Computed values

Q: What does G0W0@ωB97X-D3(BJ)//ωB97X-D3(BJ) give for gaseous SeEt2 (name: diethylselenium) (remark: not checked against measurements)?
A: The binding energy of occupied level 11 counted down from the HOMO, degenerate levels counted once is 20.7 eV, the binding energy of occupied level 12 counted down from the HOMO, degenerate levels counted once is 22.0 eV, the binding energy of occupied level 13 counted down from the HOMO, degenerate levels counted once is 24.3 eV and the binding energy of occupied level 14 counted down from the HOMO, degenerate levels counted once is 25.1 eV.